First-principles data

Formula  Space group  System  Method  Surface energy γ [J/m2]
FeCo (001)  Imma  8.1 Å film  MACE-MPA-0 (machine-learned potential)  2.3
TaNb3AsP3  Cm  (010) surface, 6.7 Å film  GGA-PBE  2.5
Al5P3As2 (11-20)  R3m  5.9 Å film  SevenNet-0+D3(BJ) (machine-learned potential)  1.0
Sn2CGe  R3m  (11-20) surface, 5.8 Å film  PET-OMat-S (machine-learned potential)  0.3